Simulation summary

Q: What does r²SCAN give for Au3Pd2Mn3 [#189]?
A: The ρλ figure of merit along the worst transport axis is 21.1 ×10⁻¹⁶ Ω m².

Q: What does r²SCAN give for Ir6HfY5 [#65]?
A: The ρλ figure of merit along the worst transport axis is 27.4 ×10⁻¹⁶ Ω m².

Q: What does r²SCAN give for AgAuNb2Se4 [P-3m1]?
A: The ρλ figure of merit along the worst transport axis is 157 ×10⁻¹⁶ Ω m².

Task: estimate the r²SCAN result for Pt3SrP [#63].
Answer: ρλ figure of merit along the worst transport axis 32.8 ×10⁻¹⁶ Ω m²